First-principles data

La3PdZn (space group C2/m); SG4 (remark: doubtful: it includes the strain energy of another functional's geometry); formation energy per atom: -0.37 eV/atom
orthorhombic La2AlSi (space group Amm2, #38), neutral lanthanum vacancy (next to 3 Al and 4 Si), periodic cell with 48 atoms; HSE06; density of states within about 0.4 eV of the Fermi energy: 0.622 states/eV per atom